Calculated properties

We ran r²SCAN on TiGeSb [P4/nmm] and found that its permittivity at 633 nm (ε1) is 22 and its permittivity at 633 nm (ε2) is 24.

When SrCo2Ga [P63/mmc] is calculated with r²SCAN, the permittivity at 633 nm (ε1) is -2.1 and the permittivity at 633 nm (ε2) is 11.